First-principles data

the reaction Al(C2H5)F* → Al(C2H5)* + F* on Al-terminated Al3Ti(110) by harmonic transition-state theory on rev-vdW-DF2 (remark: this method missed its lab check on barriers) -> log10 of the forward rate coefficient in s⁻¹ at 200 °C 7.6, log10 of the forward rate coefficient in s⁻¹ at 300 °C 8.5, log10 of the forward rate coefficient in s⁻¹ at 400 °C 9.2, log₁₀(k_−1/s⁻¹), reverse step, per site with θ = 1 for each reacting adsorbate, T = 300 °C 11.8